DFT results

Calculations on W substituting for Cu at the Σ5 (310)[001] symmetric tilt grain boundary in θ-CuAl2 (solute coverage of 2.2 nm⁻²) with r²SCAN (remark: may include another fault beside the boundary; the solute changed the boundary's structure) yield a shortest W-Al distance of 2.49 Å, a shortest W-Cu distance of 2.93 Å and an expansion normal to the boundary, relative to the clean one of -0.02 Å.